Compound; Symmetry; Case; Method; Remark; Result
Pt₃SeS₃Te₂; No. 156; 0% unlike-species pairs, P3m1 ordering; OFR2; -; near-Fermi-level density of states (DOS, window half-width ≈ 0.4 eV) 0.284 states/eV per atom
Hf₄PtSe₅Te₅; No. 156; -; rev-vdW-DF2; -; near-Fermi-level density of states (DOS, window half-width ≈ 0.4 eV) 0.254 states/eV per atom
HgPb2Sn3Te5Se; Cm; -; WC; -; near-Fermi-level density of states (DOS, window half-width ≈ 0.4 eV) 0.265 states/eV per atom
iron cobalt boride (FeCo₂B); No. 62; -; SOGGA; -; "near-Fermi-level density of states (DOS, window half-width ≈ 0.4 eV) 0.935 states/eV per atom; DOS spin polarization near EF -50.80 %; maximum local spin moment 2.292 Bohr magnetons"
VPt₃Se₆Te₂; No. 156; -; LDA; doubtful: the cells may differ in a second way, such as a distortion that only some of them made, so their differences needn't come from the stated change; near-Fermi-level density of states (DOS, window half-width ≈ 0.4 eV) 0.464 states/eV per atom
intermetallic Mg₄Sc₆HfZr; No. 139; -; r²SCAN; -; near-Fermi-level density of states (DOS, window half-width ≈ 0.4 eV) 0.999 states/eV per atom
Ta₂AsP; No. 44; 50% unlike-species pairs, Imm2 ordering; MS-B86bl; -; near-Fermi-level density of states (DOS, window half-width ≈ 0.4 eV) 0.204 states/eV per atom
TiSn₂VSe₃S₅; No. 6; -; r2SCAN+D3(BJ); -; "near-Fermi-level density of states (DOS, window half-width ≈ 0.4 eV) 0.372 states/eV per atom; DOS spin polarization near EF 42.04 %; maximum local spin moment 1.452 Bohr magnetons"
lithium iron boride (LiFe₂B₂); No. 139; in the MgFe₂B₂ lattice; LDA; -; "near-Fermi-level density of states (DOS, window half-width ≈ 0.4 eV) 0.564 states/eV per atom; maximum local spin moment 1.470 Bohr magnetons; magnetocrystalline anisotropy K per atom (K > 0 for an easy axis) 0.092 meV atom⁻¹; MAE per unit volume (positive for easy-axis anisotropy) 1.552 MJ/m³; μ_orb of the most magnetic element 0.049 Bohr magnetons"
intermetallic Mo₆Co₇; No. 166; [0001] axis strained by +2.4%, remaining dimensions unchanged; r²SCAN; -; "near-Fermi-level density of states (DOS, window half-width ≈ 0.4 eV) 1.102 states/eV per atom; DOS spin polarization near EF -22.78 %; maximum local spin moment 1.859 Bohr magnetons; E_strain 7.996 meV atom⁻¹; σ_uniaxial (tensile > 0) 8.415 GPa"
Sc7Pd2Te2; Imm2; -; optPBE-vdW; -; near-Fermi-level density of states (DOS, window half-width ≈ 0.4 eV) 1.005 states/eV per atom
intermetallic MnCo₃Ga₂; No. 164; -; PBEsol; -; "near-Fermi-level density of states (DOS, window half-width ≈ 0.4 eV) 0.666 states/eV per atom; DOS spin polarization near EF 40.51 %; maximum local spin moment 2.695 Bohr magnetons"
intermetallic Sc₃Ni₂Cu; No. 164; -1.6% isotropic strain within the (0001) plane; HSE06; -; "near-Fermi-level density of states (DOS, window half-width ≈ 0.4 eV) 0.524 states/eV per atom; E_strain 4.724 meV atom⁻¹; average in-plane stress (tensile positive) -2.843 GPa"
Ag₅Co₂S₄Br; No. 44; -; PBEsol; -; "near-Fermi-level density of states (DOS, window half-width ≈ 0.4 eV) 0.535 states/eV per atom; maximum local spin moment 1.382 Bohr magnetons"
TiReS4; P-3m1; at 4 GPa; LDA; -; "near-Fermi-level density of states (DOS, window half-width ≈ 0.4 eV) 0.647 states/eV per atom; DOS spin polarization near EF 1.98 %; maximum local spin moment 0.104 Bohr magnetons"
BaCa2Ag3O6; C2/m; -; optB88-vdW; -; near-Fermi-level density of states (DOS, window half-width ≈ 0.4 eV) 0.169 states/eV per atom
strontium calcium cobalt sulfide (Sr₂CaCoS₆); No. 14; treated as non-magnetic; HSE06; -; near-Fermi-level density of states (DOS, window half-width ≈ 0.4 eV) 0.096 states/eV per atom
intermetallic Hf₆Zn₄InPb; No. 139; +3% isotropic strain within the (001) plane; PBEsol; -; "near-Fermi-level density of states (DOS, window half-width ≈ 0.4 eV) 0.761 states/eV per atom; average in-plane stress (tensile positive) 3.399 GPa"
molybdenum nickel arsenide (MoNi₉As₂); No. 123; -; PBEsol; -; near-Fermi-level density of states (DOS, window half-width ≈ 0.4 eV) 1.024 states/eV per atom
strontium scandium sulfide (SrScS₂); No. 74; ordered variant in P1̄; PBEsol; -; "near-Fermi-level density of states (DOS, window half-width ≈ 0.4 eV) 0.411 states/eV per atom; relative energy vs. R3̄m ordering 76.96 meV atom⁻¹"
intermetallic Mg₅Ag₆Pb; No. 71; -; MS0; -; near-Fermi-level density of states (DOS, window half-width ≈ 0.4 eV) 0.257 states/eV per atom
intermetallic Ta₅VCo₁₀; No. 71; -; HSE06; -; "near-Fermi-level density of states (DOS, window half-width ≈ 0.4 eV) 0.338 states/eV per atom; DOS spin polarization near EF 29.92 %; maximum local spin moment 1.403 Bohr magnetons"
C₂₆H₁₂Br₄GaS₁₄; No. 11; -; LDA; -; near-Fermi-level density of states (DOS, window half-width ≈ 0.4 eV) 0.057 states/eV per atom
In₅GaN₅As; No. 8; -2% isotropic strain within the (001) plane; PBEsol; -; "near-Fermi-level density of states (DOS, window half-width ≈ 0.4 eV) 0.078 states/eV per atom; E_strain 8.202 meV atom⁻¹; average in-plane stress (tensile positive) -3.973 GPa"
barium oxide (BaO₆); No. 15; +3.6% [001]/[010] shear strain; r²SCAN; -; "near-Fermi-level density of states (DOS, window half-width ≈ 0.4 eV) 0.620 states/eV per atom; E_strain 1.392 meV atom⁻¹; shear stress σs 0.755 GPa"
Ti₂TaNbRu₂Al₁₀; No. 139; -; PBEsol; -; near-Fermi-level density of states (DOS, window half-width ≈ 0.4 eV) 0.646 states/eV per atom
copper cobalt gallium selenide (Cu₂CoGaSe₄); No. 42; parallel spins; r²SCAN; -; "near-Fermi-level density of states (DOS, window half-width ≈ 0.4 eV) 0.385 states/eV per atom; DOS spin polarization near EF 32.76 %; maximum local spin moment 2.138 Bohr magnetons"
Nb₁₂AlSi₅C₆; No. 189; -; OFR2; -; near-Fermi-level density of states (DOS, window half-width ≈ 0.4 eV) 0.389 states/eV per atom
intermetallic LaMoAl₄; No. 51; in the LaFeAl₄ lattice; PBEsol; -; "near-Fermi-level density of states (DOS, window half-width ≈ 0.4 eV) 0.648 states/eV per atom; DOS spin polarization near EF -0.61 %; maximum local spin moment 0.311 Bohr magnetons"
intermetallic Nb₅Ir₇; No. 25; pressurized to 4 GPa; PBEsol; doubtful: the average over energy may be far from the value at the Fermi level itself, and can even change the other way; near-Fermi-level density of states (DOS, window half-width ≈ 0.4 eV) 0.796 states/eV per atom
hafnium ruthenium germanide (Hf₃Ru₄Ge₄); No. 71; -; rSCAN; -; near-Fermi-level density of states (DOS, window half-width ≈ 0.4 eV) 0.604 states/eV per atom
CaMgAg₃AuIn₂; No. 8; -; PBEsol; -; near-Fermi-level density of states (DOS, window half-width ≈ 0.4 eV) 0.323 states/eV per atom